Relaxed structures from a DFT study of perovskite BaZrO3 with 1 Mg for Zr and 1 W for Zr in 8 formula units; lowest arrangement found, stress-free

They can include metastable forms, forms that only their symmetry keeps from distorting, and reference structures, such as a clean host or a free molecule. Many lattices were held, and may come from another functional. Learned potentials proposed many of the starting structures, and made any amorphous part.

A crystal, started in the perovskite structure (Ba8MgWZr6O24), loosely relaxed in PBEsol with the lattice free:
{"group": "P4/mmm", "cell": {"a": 8.287, "c": 8.345}, "sites": [["Ba", "8r", 0.246, 0.246, 0.238], ["Mg", "1a", 0, 0, 0], ["O", "2g", 0, 0, 0.2725], ["O", "2h", 0.5, 0.5, 0.25], ["O", "4i", 0, 0.5, 0.253], ["O", "4l", 0, 0.2507, 0], ["O", "4m", 0, 0.2361, 0.5], ["O", "4n", 0.2506, 0.5, 0], ["O", "4o", 0.2475, 0.5, 0.5], ["W", "1b", 0, 0, 0.5], ["Zr", "1c", 0.5, 0.5, 0], ["Zr", "1d", 0.5, 0.5, 0.5], ["Zr", "2e", 0, 0.5, 0.5], ["Zr", "2f", 0, 0.5, 0]]}

A crystal, started in the perovskite structure (Ba8MgWZr6O24), relaxed in PBEsol with the lattice free:
{"group": "C2/m", "cell": {"a": 11.725, "b": 11.713, "c": 8.329, "beta": 90.01}, "sites": [["Ba", "4i", 0.2447, 0, 0.737], ["Ba", "4i", 0.2451, 0, 0.2609], ["Ba", "8j", 0.0003, 0.2461, 0.7383], ["Mg", "2c", 0, 0, 0.5], ["O", "4i", 0.0047, 0, 0.2277], ["O", "4i", 0.0191, 0.5, 0.2499], ["O", "8j", 0.1181, 0.1181, 0.995], ["O", "8j", 0.1246, 0.3753, 0.5185], ["O", "8j", 0.1255, 0.1254, 0.5048], ["O", "8j", 0.126, 0.3735, 0.9802], ["O", "8j", 0.2382, 0.2565, 0.2469], ["W", "2a", 0, 0, 0], ["Zr", "2b", 0, 0.5, 0], ["Zr", "2d", 0, 0.5, 0.5], ["Zr", "4e", 0.25, 0.25, 0], ["Zr", "4f", 0.25, 0.25, 0.5]]}

A crystal, started in the perovskite structure (Ba8MgWZr6O24), relaxed in r2SCAN+rVV10 with the lattice free:
{"group": "C2/m", "cell": {"a": 11.751, "b": 11.751, "c": 8.368, "beta": 90.0}, "sites": [["Ba", "4i", 0.2459, 0, 0.2614], ["Ba", "4i", 0.2459, 0, 0.7383], ["Ba", "8j", 0.0001, 0.2459, 0.7385], ["Mg", "2c", 0, 0, 0.5], ["O", "4i", 0.0007, 0, 0.2266], ["O", "4i", 0.0032, 0.5, 0.2499], ["O", "8j", 0.1177, 0.1177, 0.9993], ["O", "8j", 0.1247, 0.3753, 0.503], ["O", "8j", 0.1252, 0.1252, 0.5007], ["O", "8j", 0.1263, 0.3737, 0.9968], ["O", "8j", 0.2481, 0.2511, 0.2468], ["W", "2a", 0, 0, 0], ["Zr", "2b", 0, 0.5, 0], ["Zr", "2d", 0, 0.5, 0.5], ["Zr", "4e", 0.25, 0.25, 0], ["Zr", "4f", 0.25, 0.25, 0.5]]}

A crystal, started in the perovskite structure (Ba8MgWZr6O24), relaxed in LDA with the lattice free:
{"group": "C2/m", "cell": {"a": 11.637, "b": 11.617, "c": 8.255, "beta": 90.0}, "sites": [["Ba", "4i", 0.2438, 0, 0.7368], ["Ba", "4i", 0.2446, 0, 0.2607], ["Ba", "8j", 0.0004, 0.2459, 0.7384], ["Mg", "2c", 0, 0, 0.5], ["O", "4i", 0.0052, 0, 0.2288], ["O", "4i", 0.0229, 0.5, 0.2499], ["O", "8j", 0.1183, 0.1183, 0.9943], ["O", "8j", 0.1246, 0.3752, 0.5223], ["O", "8j", 0.1251, 0.1251, 0.5054], ["O", "8j", 0.1258, 0.3735, 0.9759], ["O", "8j", 0.236, 0.2581, 0.2471], ["W", "2a", 0, 0, 0], ["Zr", "2b", 0, 0.5, 0], ["Zr", "2d", 0, 0.5, 0.5], ["Zr", "4e", 0.25, 0.25, 0], ["Zr", "4f", 0.25, 0.25, 0.5]]}
